compound, symmetry, system, method, lattice constant a [Å], lattice constant c [Å], density [g/cm³], mean distance to the nearest neighbour [Å], shortest distance from B to its first shell of neighbours [Å], longest distance from B to its first shell of neighbours [Å], experiment
h-BN, P63/mmc, at 1 GPa, r2SCAN+rVV10, 2.499, 6.392, 2.384, 1.443, 1.443, 1.443, "BN (hexagonal (h-BN), P63/mmc) at ambient pressure: a = 2.5, c = 6.6 Å; BN (layered, graphite-like, P63/mmc) at ambient pressure: density 2.25 g/cm³"